* Mn3N2 (space group P4/mmm), Zn substituting for Mn (5-fold site), 1 in 24: r2SCAN+rVV10 electronic DOS in a window of about ±0.4 eV centered on the Fermi energy 0.290 states/eV per atom, spin polarisation of the electronic states near the Fermi level 0.87 %, net spin magnetisation per cell 4.335 μ_B, largest atomic spin magnetic moment 3.600 μ_B
* Hf₂MnB₂ (space group No. 127), copper-on-manganese substitution, substituted fraction x = 1/6: optB88-vdW electronic DOS in a window of about ±0.4 eV centered on the Fermi energy 0.458 states/eV per atom
* cubic Ti₃Sb, gallium-on-antimony substitution, x_Ga = 25%: DFT-PBEsol electronic DOS in a window of about ±0.4 eV centered on the Fermi energy 1.485 states/eV per atom
* ScIn₂S₄ (space group No. 74), neutral copper at an interstitial site, 28-atom supercell: DFT-r2SCAN electronic DOS in a window of about ±0.4 eV centered on the Fermi energy 0.271 states/eV per atom
* CaMo₆S₈ (space group No. 148), tellurium-on-sulfur substitution (next to 1 Ca and 3 Mo), substituted fraction x = 1/16: SG4 (remark: doubtful: the average over energy may be far from the value at the Fermi level itself, and can even change the other way) electronic DOS in a window of about ±0.4 eV centered on the Fermi energy 0.487 states/eV per atom
* MoNiAl₁₀ (space group No. 148), cobalt-on-nickel substitution, substituted fraction x = 1/4: r2SCAN+rVV10 electronic DOS in a window of about ±0.4 eV centered on the Fermi energy 0.471 states/eV per atom
* Ta₂MoAlN₂ (space group No. 11), neutral aluminum on the tantalum site (site 2 of 2), 24-atom supercell: HISS electronic DOS in a window of about ±0.4 eV centered on the Fermi energy 0.144 states/eV per atom
* Ti₆PdSb (space group No. 200): DFT-HSE06 electronic DOS in a window of about ±0.4 eV centered on the Fermi energy 0.695 states/eV per atom
* Ti₃S₅Te (space group No. 156), neutral missing sulfur atom (site 5 of 5), 36-atom supercell: DFT-r2SCAN electronic DOS in a window of about ±0.4 eV centered on the Fermi energy 0.504 states/eV per atom
* HfTaS₂Te₂ (space group No. 156): HSE06+D3(BJ) electronic DOS in a window of about ±0.4 eV centered on the Fermi energy 0.358 states/eV per atom
* delta-Pd2Al3 (space group P-3m1), Ta substituting for Al (6-fold site), 1 in 27: DFT-r2SCAN electronic DOS in a window of about ±0.4 eV centered on the Fermi energy 0.239 states/eV per atom
* Cu3Sn (space group P63/mmc), Mn substituting for Cu, 16.7% Mn: DFT-HSE06 electronic DOS in a window of about ±0.4 eV centered on the Fermi energy 0.207 states/eV per atom, spin polarisation of the electronic states near the Fermi level -4.28 %, net spin magnetisation per cell 4.399 μ_B, largest atomic spin magnetic moment 4.328 μ_B
* InAlS2 (space group C2/m), N substituting for S (2-fold site), 1 in 16: r2SCAN+SOC electronic DOS in a window of about ±0.4 eV centered on the Fermi energy 0.089 states/eV per atom
* Ti₃Se₄ (space group No. 176), yttrium-on-titanium substitution, substituted fraction x = 1/12: DFT-HSE06 electronic DOS in a window of about ±0.4 eV centered on the Fermi energy 0.399 states/eV per atom
* Hf₂ZrIrAu₂Al₃ (space group No. 38), sodium-on-zirconium substitution, substituted fraction x = 1/4: MS1 electronic DOS in a window of about ±0.4 eV centered on the Fermi energy 0.525 states/eV per atom
* Pt₂S₃ (space group No. 166), copper-on-platinum substitution (3-fold site), substituted fraction x = 1/12: HISS electronic DOS in a window of about ±0.4 eV centered on the Fermi energy 0.165 states/eV per atom
* Cu2Sb-type MnAlGe, cobalt-on-aluminum substitution, x_Co = 25%: optB88-vdW+SOC electronic DOS in a window of about ±0.4 eV centered on the Fermi energy 0.539 states/eV per atom, net spin magnetisation per cell 9.558 μ_B, largest atomic spin magnetic moment 2.068 μ_B, maximum absolute m_orb over all atomic sites 0.103 μ_B
* Rh₂CoAl₄ (space group No. 123), neutral missing aluminum atom, 28-atom supercell: DFT-HSE06 electronic DOS in a window of about ±0.4 eV centered on the Fermi energy 0.250 states/eV per atom
* Zr2Ti2CrN5 (space group R3m), neutral Zr-on-Cr antisite, 40-atom cell: r2SCAN+rVV10 electronic DOS in a window of about ±0.4 eV centered on the Fermi energy 0.319 states/eV per atom, spin polarisation of the electronic states near the Fermi level -4.62 %, largest atomic spin magnetic moment 2.392 μ_B
* TiV₂Ru (space group No. 216), neutral vanadium on the titanium site, 32-atom supercell: MGGAC electronic DOS in a window of about ±0.4 eV centered on the Fermi energy 1.127 states/eV per atom
* Ba₄La₃YTe₈ (space group No. 166), neutral missing tellurium atom (next to 3 Ba and 3 La), 32-atom supercell: DFT-PBEsol electronic DOS in a window of about ±0.4 eV centered on the Fermi energy 0.597 states/eV per atom
* Sr₃CaAl₈ (space group No. 8): DFT-r2SCAN electronic DOS in a window of about ±0.4 eV centered on the Fermi energy 0.462 states/eV per atom
* Nb5Ga2Sb (space group I4/mcm), neutral C interstitial, 32-atom cell: DFT-PBEsol electronic DOS in a window of about ±0.4 eV centered on the Fermi energy 0.397 states/eV per atom
* LuCuAl (space group No. 157), neutral aluminum on the lutetium site, 27-atom supercell: DFT-r2SCAN electronic DOS in a window of about ±0.4 eV centered on the Fermi energy 0.445 states/eV per atom